Calculated properties

RPBE ΔSCF on r2SCAN+rVV10 geometries run on pristine tungsten (110) substrate, surface W atom (bonded to H and 10 W; level with the adsorbate-free surface's top heavy atom) beside intact adsorbed ZrCp(NMe2)3, surface coverage 0.88 nm⁻² (remark: its lab check passed, but had no case like this; partly dissociated, with a bond stretched by over 18%) finished: W 4f7/2 BE (vs. E_F, one-point calibration to experiment) = 31.15 eV, W 4f7/2 core-level shift with respect to the substrate line = -0.24 eV
r2SCAN ΔSCF on r2SCAN+rVV10 geometries run on monoclinic HfO₂(1̄11) hydroxylated to 2.3 bridged and 2.3 terminal OH groups/nm², W atom (bonded to 4 N, and to O of the surface) of intact adsorbed W(NtBu)2(NMe2)2, surface coverage 0.57 nm⁻² (remark: its lab check passed, but had no case like this; its calibration, in a metal, may not carry over; at best metastable, as a reacted form is lower; less sure for a transition metal in a compound) finished: BE(W 4f7/2) relative to E_vac of the surface prior to adsorption (single-line experimental calibration) = 38.49 eV
PBEsol ΔSCF on r2SCAN+rVV10 geometries run on bare Al(111), W atom (in Cl3W; bonded to 3 Cl, and to 6 Al of the surface) of the adsorbed product of the step WCl4* → WCl3* + Cl* (earlier: WCl5 dissociates at its bond to Cl), coverage 0.91 per nm² (remark: its lab check passed, but had no case like this; its calibration, in a metal, may not carry over; the product may have lower forms; less sure for a transition metal in a compound) finished: W 4f7/2 BE (vs. E_F, one-point calibration to experiment) = 30.79 eV
r2SCAN ΔSCF on r2SCAN+rVV10 geometries run on amorphous Al₂O₃ with 7.2 F atoms/nm², W atom (bonded to 6 C) of intact adsorbed W(CO)6, surface coverage 0.90 nm⁻² (remark: its lab check passed, but had no case like this; one small patch, and a learned potential made the glass; the surface is metastable, as it has a lower form; its calibration, in a metal, may not carry over; less sure for a transition metal in a compound) finished: BE(W 4f7/2) relative to E_vac of the surface prior to adsorption (single-line experimental calibration) = 38.56 eV
PBEsol ΔSCF on r2SCAN+rVV10 geometries run on pristine iridium (111) substrate, W atom (bonded to 6 Cl, and to Ir of the surface) of intact adsorbed WCl6, surface coverage 0.98 nm⁻² (remark: its lab check passed, but had no case like this; its calibration, in a metal, may not carry over; at best metastable, as a reacted form is lower; less sure for a transition metal in a compound) finished: W 4f7/2 BE (vs. E_F, one-point calibration to experiment) = 32.97 eV